crystal  symmetry  case  functional  remark  result
zirconium titanium sulfide ZrTi$_{5}$S$_{8}$  Cmmm, #65  -  BEEF-vdW  -  N(E) within ~0.4 eV of E$_{F}$ 0.778 states/eV per atom
intermetallic SrCa$_{2}$Ni$_{9}$  R$\bar{3}$m, #166  -  DFT (PBEsol)  doubtful: the average over energy may be far from the value at the Fermi level itself, and can even change the other way  N(E) within ~0.4 eV of E$_{F}$ 1.128 states/eV per atom
Zr$_{3}$Hf$_{2}$TiGe$_{2}$P  Amm2, #38  Amm2-ordered, unlike-pair fraction 33%  r2SCAN meta-GGA  -  N(E) within ~0.4 eV of E$_{F}$ 0.401 states/eV per atom; relative energy vs. the Amm2 ordering with 67% heteroatomic pairs 3.743 meV per atom
holmium selenide HoSe  I4/mmm, #139  [100] axis strained by +3%, remaining dimensions unchanged  r2SCAN meta-GGA  -  N(E) within ~0.4 eV of E$_{F}$ 0.935 states/eV per atom; highest spin magnetic moment among all atomic sites 3.426 Bohr magnetons; strain energy -56.68 meV per atom; uniaxial stress (tension positive) 2.009 GPa
GePb8C3  P3m1  -0.5% biaxial strain in the (0001) plane  LAK  -  N(E) within ~0.4 eV of E$_{F}$ 0.401 states/eV per atom
intermetallic Ta$_{2}$Nb$_{9}$  C2/m, #12  +4.5% strain applied along the [001] axis  SCAN+rVV10  -  N(E) within ~0.4 eV of E$_{F}$ 1.333 states/eV per atom
TaSn2PtS8  P3m1  -  rev-vdW-DF2  -  N(E) within ~0.4 eV of E$_{F}$ 0.190 states/eV per atom
Co6AgRu2Al6  Fmmm  -  N12  -  N(E) within ~0.4 eV of E$_{F}$ 0.794 states/eV per atom; spin polarization P close to the Fermi level -56.03 %; highest spin magnetic moment among all atomic sites 1.236 Bohr magnetons
In3S4  Fd-3m  +2% biaxial strain in the (001) plane  AM05  -  N(E) within ~0.4 eV of E$_{F}$ 0.337 states/eV per atom
NpSi2  C2/c  +3.6% uniaxial strain along [010]  DFT-LDA  -  N(E) within ~0.4 eV of E$_{F}$ 1.982 states/eV per atom; highest spin magnetic moment among all atomic sites 3.314 Bohr magnetons
In$_{2}$Al$_{4}$N$_{3}$As$_{3}$  P3m1, #156  at the lattice parameters of Ga$_{2}$Al$_{4}$N$_{3}$As$_{3}$  r2SCAN meta-GGA  -  N(E) within ~0.4 eV of E$_{F}$ 0.070 states/eV per atom
copper cobalt tin selenide CuCoSnSe$_{4}$  Imma, #74  -  AM05  -  N(E) within ~0.4 eV of E$_{F}$ 0.392 states/eV per atom